First-principles data

Task: estimate the r2SCAN result for tetragonal scandium zirconium antimonide (ScZrSb) (space group I4/mmm).
Answer: reflectance at 450 nm 40 %, reflectance at 550 nm 41 %, reflectance at 633 nm 49 % and reflectance at 650 nm 50 %

Q: What does r²SCAN+rVV10 give for rock-salt gadolinium arsenide?
A: The nearest-neighbour Gd–As distance is 2.93 Å.